DFT results

GGA-PBE run on Sr2HfSnO6 (C2/m, monoclinic), substitutional aluminum on the tin site, 1 of 4 replaced (remark: doubtful: it includes the strain energy of another functional's geometry) finished: substitution energy E_sub = -1.7 eV
GGA-PBEsol run on CdZn3SO3 (Pm, monoclinic), substitutional gallium on the cadmium site, (001) biaxial strain ε_∥ = +1.5% (ordered-cell indexing), 1 of 4 sublattice sites finished: substitution energy E_sub = -0.8 eV
LDA run on wurtzite boron phosphide, substitutional silicon on the phosphorus site, 1 of 18 replaced (remark: doubtful: it includes the strain energy of another functional's geometry) finished: substitution energy E_sub = 1.7 eV
PBE+D3(BJ) run on MgAl4 (P-1, triclinic), substitutional lead on the magnesium site, 1 of 7 replaced (remark: doubtful: it includes the strain energy of another functional's geometry) finished: substitution energy E_sub = 1.0 eV